Computed values

## Ge dangling-bond defect of the Ge_2O≡Ge type near the interface of HfO2 on Ge(001), 0.4 Å into the Ge from interface 2, the lower (001) face of Ge against HfO2, total charge +1, reaction: Ge-H + H in a bond of the channel → bare Ge + H2
r2SCAN results
remark: one path at one site in one model; an end point may not be fully relaxed; may include a change elsewhere in the stack; not checked against measurements
E(initial) w.r.t. isolated neutral DB + gas-phase H2 + hole at E_VBM(Ge): 0.34 eV

## Ge dangling-bond defect of the Ge_2O≡Ge type near the interface of SiO2 on Ge(001), 0.6 Å into the Ge from interface 1, total charge +1, reaction: Ge-H + H on an anion → bare Ge + H2
HISS results
remark: one path at one site in one model; not checked against measurements
E(initial) w.r.t. isolated neutral DB + gas-phase H2 + hole at E_VBM(Ge): -1.34 eV

## Ge dangling-bond defect of the Ge_2O≡Ge type near the interface of Al2O3 on Ge(001), 0.3 Å into the Ge from interface 2, the lower (001) face of Ge against Al2O3, total charge +1, reaction: Ge-H + H on an anion → bare Ge + H2
HISS results
remark: one path at one site in one model; not checked against measurements
E(initial) w.r.t. isolated neutral DB + gas-phase H2 + hole at E_VBM(Ge): -1.45 eV
transition-state energy relative to the isolated neutral dangling bond, gas-phase H2 and a hole at the Ge valence-band maximum: 0.09 eV

## a Ge dangling bond (backed by two Ge and one O) near the interface of GeO2 on Ge(001), 0.9 Å into the Ge from interface 1, total charge +1, reaction: Ge-H + H on an anion → bare Ge + H2
HSE06 results
remark: one path at one site in one model; the reactants have a lower arrangement; not checked against measurements
E(initial) w.r.t. isolated neutral DB + gas-phase H2 + hole at E_VBM(Ge): -0.51 eV